compound; space group; system; theory; remark; result
V2W5(001) slab; C2/m, #12; 20.6 Å thin film; r2SCAN meta-GGA; -; work function 3.91 eV
Ta2WC3(001) slab; I4/mmm, #139; 6.6 Å thin film; TM; -; density of states within about 0.2 eV of the Fermi level 0.436 states/eV per atom
Sc2PSb; P4/mmm, #123; -; HISS; -; density of states within about 0.4 eV of the Fermi level 0.079 states/eV per atom
Ir2CuNi; Pmm2, #25; -; r2SCAN meta-GGA; -; volume 12.9 Å³ per atom
Zr4CN3(11-20) slab; P-3m1, #164; 8.0 Å thin film; r2SCAN meta-GGA; -; surface energy 2.72 J/m²
SrMg5In2; Immm; (010) surface, 4.3 Å film; TM; doubtful: it includes the strain energy of another functional's geometry; surface energy 0.79 J/m²
PdAl2; Fm-3m, #225; Ru_Al, site fraction 1/32; r2SCAN meta-GGA; doubtful; substitution energy 2.27 eV
PtAl4Ge(101) slab; P4/mmm, #123; 6.9 Å thin film; DFT-LDA; -; density of states within about 0.2 eV of the Fermi level 0.262 states/eV per atom
YMn4Si2; Cmmm, #65; -; SevenNet-l3i5 (machine-learned potential); -; "shear modulus (Hill average) 44.68 GPa; Young's modulus (Hill average) 119.8 GPa; Poisson's ratio (Hill average) 0.340; longitudinal speed of sound in a polycrystal 5.440 km/s; transverse speed of sound in a polycrystal 2.677 km/s; elastic Debye temperature 372.3 K"
Y4Au3Al; Pmm2, #25; -; vdW-DF-C09; -; density of states within about 0.4 eV of the Fermi level 0.875 states/eV per atom
Sc4Ge2Sb; I-42d, #122; Si_Ge, site fraction 1/8; HSE03; -; density of states within about 0.4 eV of the Fermi level 0.679 states/eV per atom
CrMnIrSi(110) slab; F-43m, #216; 8.2 Å thin film; PBEsol+DMFT; -; "largest lasting moment of a d shell in the paramagnet 3.560 μB; largest instantaneous moment of a d shell 3.723 μB"
ScBi3S6; R-3, #148; -; HSE06 hybrid DFT; -; "calculated widest gap near the Fermi level 2.580 eV; calculated gap between filled and empty levels 2.580 eV"
Ga7AlN6As2; P3m1, #156; Zn_Ga (site 4 of 7), site fraction 1/21; r2SCAN meta-GGA; -; substitution energy -0.67 eV
Ba3STeSe; P2/m, #10; -; SevenNet-0 (machine-learned potential); -; volume 38.0 Å³ per atom
CoNi2Zn(100) slab; I4/mmm, #139; 5.3 Å thin film; HSE06 hybrid DFT; doubtful: the cells may be in different spin or electronic states, so their differences needn't come from the stated change; "density of states within about 0.2 eV of the Fermi level 0.208 states/eV per atom; spin polarisation near the Fermi level -4.35 %; largest spin moment on one atom 2.066 μB"
SrZn(001) slab; Pnma, #62; 12.4 Å thin film; optB88-vdW; doubtful; density of states within about 0.2 eV of the Fermi level 0.923 states/eV per atom
Zr8Ge2C3N3; P-3m1, #164; neutral C_N (site 2 of 2), 48 atoms per supercell; GGA-PBEsol; -; density of states within about 0.4 eV of the Fermi level 0.279 states/eV per atom
La2TaNbO8; P2, #3; P_O (site 1 of 4), 6.25% P-doped; GGA-PBEsol; -; "net spin moment of the cell 1 μB; largest spin moment on one atom 0.289 μB"
NiPtBi2(11-20) slab; P-3m1, #164; 6.4 Å thin film; HSE06 hybrid DFT; doubtful: it includes the strain energy of another functional's geometry; surface energy 0.80 J/m²
K2W2O7; P21/c; (010) surface, 13.7 Å film; HSE06 hybrid DFT; -; surface energy 0.18 J/m²
Na4CdAs2(11-20) slab; R-3m, #166; 12.8 Å thin film; HISS; -; ionization potential 4.09 eV
ZrCuAl; P-6m2, #187; neutral V_Zr (site 2 of 2), vs. pure elements, 36 atoms/cell; SOGGA; doubtful: it includes the strain energy of another functional's geometry; formation energy 3.73 eV
BaLaTe2; P4/mmm; S substituting for Te (next to 4 Ba and 2 La), 1 in 16; PET-MAD-S 1.6 (machine-learned potential); -; substitution energy -0.69 eV